At the r2SCAN level, Au2RhHf in Cmcm, No. 63 shows a mean interband ε2 from 800 to 2500 nm of 26.

At the r2SCAN level, Ni2WTi3 in P4/mmm, No. 123 shows a mean interband ε2 from 800 to 2500 nm of 40.

According to r2SCAN, Ti4MnRh5 in P4/mmm has a mean interband ε2 from 800 to 2500 nm of 30.

At the r2SCAN level, Ga5Pd2Sc5 in Immm, No. 71 shows a mean interband ε2 from 800 to 2500 nm of 32.

According to r2SCAN, GdRh2B2C in I4/mmm has a mean interband ε2 from 800 to 2500 nm of 23.

At the r2SCAN level, Y4SiS3 in I4/mmm, No. 139 shows a mean interband ε2 from 800 to 2500 nm of 6.3.

According to r2SCAN, Nb2Pd9Bi in P4/mmm has a mean interband ε2 from 800 to 2500 nm of 48.

At the r2SCAN level, GaZn5Au8 in I-4, No. 82 shows a mean interband ε2 from 800 to 2500 nm of 82.

At the r2SCAN level, Sn4CuNi3La2 in P-4m2, No. 115 shows a mean interband ε2 from 800 to 2500 nm of 24.

At the r2SCAN level, Sn6Ir4Zr in I-42m, No. 121 shows a mean interband ε2 from 800 to 2500 nm of 20.

According to r2SCAN, Ni2Hf2Sb in P4/mbm, No. 127 has a mean interband ε2 from 800 to 2500 nm of 40.

At the r2SCAN level, Sc4SiCSb in Cmcm, No. 63 shows a mean interband ε2 from 800 to 2500 nm of 16.